At the harmonic transition-state theory on optB88-vdW//rev-vdW-DF2 level, MoOCl4* dissociation to MoOCl3* + Cl* on B/Mo(321) with 16.2 B atoms/nm² (A = 1.11 nm²) (remark: the same calculation in rev-vdW-DF2 missed its lab check on clean surfaces' barriers; the search may have missed a lower arrangement of the layer; may be too fast, as any rise to the separated fragments isn't counted) shows a log10 of the probability of reaction per surface impingement from the gas at 300 °C of 0.0. According to harmonic transition-state theory on RPBE//rev-vdW-DF2, N2H4* dissociation to NH2NH* + H* on CO/Ir(111) with 7.8 CO species/nm² (A = 1.03 nm²) (remark: the layer rearranges into a higher form than its reference, and a lower one may exist; any barrier to entering the layer is left out) has a log10 of the reactive uptake coefficient at 300 °C, excluding site blocking by the layer of -11.2. At the harmonic transition-state theory on r²SCAN+rVV10//rev-vdW-DF2 level, the reaction Ru(cymene)(chd)* → Ru(cymene)* + chd* on Ru(0001) precovered with 3.8 NH per nm² (1.59 nm² cell, chd: 1,3-cyclohexadiene, cymene: p-cymene) (remark: the same calculation in rev-vdW-DF2 missed its lab check on clean surfaces' barriers; the path may rise further; any barrier to entering the layer is left out; only an estimate, as no saddle converged; may be too fast, as any rise to the separated fragments isn't counted) shows a log10 of the reactive uptake coefficient at 300 °C, excluding site blocking by the layer of -2.9. According to harmonic transition-state theory on rev-vdW-DF2, H loss from adsorbed H2O to give OH* and H* on Rh(211) after preadsorption of 1.7 C5H5 per nm² (A = 1.78 nm²) (remark: this method missed its lab check on clean surfaces' barriers; the search may have missed a lower arrangement of the layer; any barrier to entering the layer is left out) has a log10 of the reactive uptake coefficient at 300 °C, excluding site blocking by the layer of -2.4.